Calculated properties

Within PET-MAD-S 1.6 (machine-learned potential), a neutral vacant sulfur site (VS) (site 4 of 5) in a sheet of NbW2S5Te (27-atom supercell, referenced to the pure elements) is found to have an E_f of 3.4 eV.
A neutral vacant uranium site (VU) in UGeTe (No. 139) (30-atom supercell, referenced to the pure elements) was studied in DFT (PBEsol), where its E_f equals 2.0 eV.
A neutral vacant palladium site (VPd) (site 4 of 5) in MgPd14In (No. 123) (32-atom supercell, referenced to the pure elements) was studied in hybrid DFT (HSE06) (remark: doubtful: it includes the strain energy of another functional's geometry), where its E_f equals 1.1 eV.
A neutral Pt-on-Mg antisite in Mg2PtPd3 (Cmmm) (36-atom cell, from the pure elements) was studied in DFT (r2SCAN), where its E_f equals 1.2 eV.
Within SCAN+rVV10, a neutral gallium antisite on the iridium site (GaIr) in BaCaIrGa (No. 160) (28-atom supercell, referenced to the pure elements) (remark: doubtful: it includes the strain energy of another functional's geometry) is found to have an E_f of 0.4 eV.
A neutral sulfur antisite on the niobium site (SNb) in Nb2Pt3S8Se2 (No. 164) (45-atom supercell, referenced to the pure elements) was studied in r²SCAN+D3(BJ), where its E_f equals 4.5 eV.
A neutral vacant arsenic site (VAs) (site 2 of 2) in In5N2As2Sb (No. 8) (30-atom supercell, referenced to the pure elements) was studied in hybrid DFT (HSE06) (remark: doubtful: it includes the strain energy of another functional's geometry), where its E_f equals 1.1 eV.
Neutral hydrogen at an interstitial site (H_i) in strontium tin oxide (No. 11) (30-atom supercell, referenced to the pure elements) was studied in hybrid DFT (HSE06), where its E_f equals 0.7 eV.
A neutral vacant platinum site (VPt) (site 1 of 3) in PdPt3Ge2 (No. 26) (24-atom supercell, referenced to the pure elements) was studied in hybrid DFT (HSE06) (remark: doubtful: it includes the strain energy of another functional's geometry), where its E_f equals 1.2 eV.
Within MACE-MPA-0 (machine-learned potential), a neutral Hf vacancy (site 2 of 2) in Hf2GeSiO8 (C2) (24-atom cell, from the pure elements) is found to have an E_f of 16.7 eV.
Neutral lithium at an interstitial site (Li_i) in CuMnFe4O8 (No. 216) (28-atom supercell, referenced to the pure elements) was studied in N12 (remark: doubtful: it includes the strain energy of another functional's geometry), where its E_f equals -1.1 eV.
Within r²SCAN+D3(BJ)-ATM, neutral lithium at an interstitial site (Li_i) in LaY3O6 (No. 146) (30-atom supercell, referenced to the pure elements) is found to have an E_f of 1.5 eV.
Within r²SCAN+rVV10, a neutral vacant cadmium site (VCd) (next to 4 Te) in Cd3ZnS2Te2 (No. 25) (32-atom supercell, referenced to the pure elements) is found to have an E_f of 2.3 eV.
Within r²SCAN+SOC, a neutral vacant strontium site (VSr) in Ba2SrIn2As4 (No. 2) (36-atom supercell, referenced to the pure elements) (remark: doubtful: it includes the strain energy of another functional's geometry) is found to have an E_f of 4.0 eV.
Within DFT (PBEsol), a neutral cobalt antisite on the aluminum site (CoAl) (next to 4 Al, 2 Co and 6 Nb) in NbCoAl (No. 38) (36-atom supercell, referenced to the pure elements) is found to have an E_f of 0.5 eV.
The neutral bismuth self-interstitial (Bi_i) in La5Rh2Bi (No. 69) (32-atom supercell, referenced to the pure elements) was studied in BEEF-vdW (remark: doubtful: it includes the strain energy of another functional's geometry), where its E_f equals 0.2 eV.
Within r²SCAN+rVV10, a neutral Zr interstitial in LiZrMn2Se6 (P-3m1) (30-atom cell, from the pure elements) is found to have an E_f of -3.2 eV.
Neutral boron at an interstitial site (B_i) in BaNi2Ga2 (No. 63) (30-atom supercell, referenced to the pure elements) was studied in MACE-MPA-0 (machine-learned potential) (remark: doubtful: it relaxed to a cell whose proportions differ from the given one's by over 8%), where its E_f equals 0.3 eV.
Within hybrid DFT (HSE06), a neutral Sn-on-Ge antisite (site 4 of 5) in SnGe7Se7Te (Pmm2) (32-atom cell, from the pure elements) (remark: doubtful: it includes the strain energy of another functional's geometry) is found to have an E_f of -0.2 eV.
A neutral vacant yttrium site (VY) (11-fold site) in Y6Ga2Al (No. 189) (27-atom supercell, referenced to the pure elements) was studied in PET-OMat-S (machine-learned potential), where its E_f equals 1.9 eV.
Within MACE-MPA-0 (machine-learned potential), a neutral H interstitial in Nb4Mn3Fe (Pmmm) (32-atom cell, from the pure elements) is found to have an E_f of 0.1 eV.
Within hybrid DFT (HSE06), a neutral vacant silver site (VAg) (site 5 of 7) in Ag14GaSn (No. 38) (32-atom supercell, referenced to the pure elements) (remark: doubtful: it includes the strain energy of another functional's geometry) is found to have an E_f of 0.9 eV.
A neutral Co-on-Cu antisite (next to 4 Co and 8 Cu) in CoAgCu6 (P4/mmm) (32-atom cell, from the pure elements) was studied in PET-OMat-S (machine-learned potential), where its E_f equals 0.1 eV.
Within DFT (PBEsol), a neutral magnesium antisite on the sulfur site (MgS) (next to 3 Mg and 3 Pb) in MgPb3S4 (No. 166) (32-atom supercell, referenced to the pure elements) is found to have an E_f of 3.3 eV.
Within DFT-LDA, a neutral vacant tin site (VSn) (site 4 of 7) in Sn7Ge9 (No. 8) (48-atom host supercell, Sn-rich regime) (remark: doubtful: it includes the strain energy of another functional's geometry) is found to have an E_f of 2.8 eV.
A neutral vacant rhodium site (VRh) in LaRuRhAs2 (No. 119) (25-atom supercell, referenced to the pure elements) was studied in DFT (PBEsol), where its E_f equals 0.8 eV.
Within hybrid DFT (HSE06), a neutral nickel antisite on the gallium site (NiGa) (4-fold site) in La2Ni4InGa3 (No. 115) (30-atom supercell, referenced to the pure elements) (remark: doubtful: it includes the strain energy of another functional's geometry) is found to have an E_f of 1.5 eV.
Neutral oxygen at an interstitial site (O_i) in La2AgSi3 (No. 187) (24-atom supercell, referenced to the pure elements) was studied in OFR2 (remark: doubtful: it includes the strain energy of another functional's geometry), where its E_f equals -3.8 eV.
A neutral vacant scandium site (VSc) in ScFe2Al4 (No. 139) (28-atom supercell, referenced to the pure elements) was studied in SCAN+rVV10 (remark: doubtful: it includes the strain energy of another functional's geometry), where its E_f equals 0.9 eV.
Within WC, a neutral vacant germanium site (VGe) (site 4 of 11) in SnGe11Si4 (No. 1) (32-atom supercell, referenced to the pure elements) (remark: doubtful: it includes the strain energy of another functional's geometry) is found to have an E_f of 2.2 eV.
Within r²SCAN-L, a neutral Ga-on-Zr antisite in ZrGaSe (P4/nmm) (24-atom cell, from the pure elements) (remark: doubtful: it includes the strain energy of another functional's geometry) is found to have an E_f of 3.3 eV.
Within DFT (r2SCAN), a neutral vacant iridium site (Va_Ir) in V7Ir (No. 139) (32-atom host supercell, V-rich regime) is found to have an E_f of 3.1 eV.